amorphous InGaZnO4, Ga atom (bonded to 4 O; 2.05 Å from the defect) at an O vacancy (charge +2; the missing O was bonded to 2 In, 1 Ga and 1 Zn; nearest metals Ga at 2.1 Å, In at 2.4 Å, Zn at 2.6 Å, In at 2.8 Å and Zn at 3.2 Å) by LAK on r2SCAN geometries (remark: such values missed their lab check; a learned potential made the glass; includes a lasting rearrangement of the glass) => ⁷¹Ga QCC (C_Q) 18.9 MHz
H–Si(100)(2×1) with one Si–H bond per dimer atom, band of the symmetric C-H stretch of CH3 bonded to N (4 modes per cell) at the reacting site after the step Si-H* + HfCp(NMe2)3 → Si-Hf(C5H5)(NMe2)2* + HNMe2, 1.2 nm² cell by rev-vdW-DF2 (remark: the product may have lower forms) => intensity-weighted harmonic frequency ΣI_iω_i/ΣI_i 2857 cm-1